cubic Al8 As7 Sb1 (F-43m), Si<sub>Sb</sub>, chemically ordered alloy by DD-RSH-CAM (remark: this charge state isn't settled) -> nearest-neighbor Si-Al distance (charge state +1) 2.41 Å, Δr(Si) from the lattice site, q = +1 0.08 Å
magnesium aluminate spinel (Fd-3m), Si<sub>O</sub> by DD-RSH-CAM (remark: this charge state isn't settled) -> nearest-neighbor Si-Al distance (charge state -2) 2.26 Å, Δr(Si) from the lattice site, q = -2 0.46 Å